Simulation summary

We ran r²SCAN+rVV10 on C14H11O4Rb (space group C2/c, No. 15) and found that its average Bader volume of Rb is 26.2 Å^3, its average Bader volume of H is 6.0 Å^3, its average Bader volume of C is 10.2 Å^3 and its average Bader volume of O is 17.2 Å^3.